First-principles data

When IrTi4Al5 [P4/mmm] is calculated with DFT (r2SCAN), the cell parameter a is 2.854 angstrom, the lattice constant c is 19.23 angstrom, the density ρ is 5.498 g/cm³ and the mean nearest-neighbor separation is 2.759 angstrom. We ran hybrid DFT (HSE06) on SrNbNO2 [Ima2] and found that its cell parameter a is 7.956 angstrom, its b is 5.759 angstrom, its lattice constant c is 5.824 angstrom, its density ρ is 5.639 g/cm³, its mean nearest-neighbor separation is 2.035 angstrom and its shortest O nearest-neighbour distance is 1.940 angstrom.